Calculated properties

HfTaCN (P3m1); HSE06 (remark: doubtful: it includes the strain energy of another functional's geometry); formation energy per atom: -0.75 eV atom⁻¹
Au8Cd3 (C2/m), on the lattice of Au8Ag3; r2SCAN; mean distance to the closest neighbouring atom: 2.890 Å; ⟨d⟩ from the Cd site to its 12 NNs: 2.913 Å
Zr6RuCd2 (P-62m); SevenNet-l3i5 (machine-learned potential) (remark: without LO-TO splitting); maximum zone-center phonon frequency (no LO-TO splitting): 158 1/cm
ordered In1.25Al0.75NAs (R3m); WC; density of electronic states g(E) within roughly 0.4 eV on either side of the Fermi level: 0.076 states/eV per atom
ZrGeO4 (C2/m); r2SCAN; photon energy at which the absorption coefficient reaches 10 μm⁻¹: 5.119 eV; reflectance (589 nm): 10.99 %; n at 589 nm: 1.992; optical constant k at λ = 589 nm: 0.000; n at 193 nm: 2.472; optical constant k at λ = 193 nm: 0.948
ordered TaGa0.75Al0.25 (Pmm2); PBEsol; elastic-constant Debye temperature TD: 333.5 K
NbMoSi (Pnma), at 15 GPa; PBEsol; density of electronic states g(E) within roughly 0.4 eV on either side of the Fermi level: 0.633 states/eV per atom
CuFeCoSnGe (Pmma), spins up-down-up-down; PBEsol; largest local spin magnetic moment μ_spin: 1.307 μB; density of electronic states g(E) within roughly 0.4 eV on either side of the Fermi level: 0.749 states/eV per atom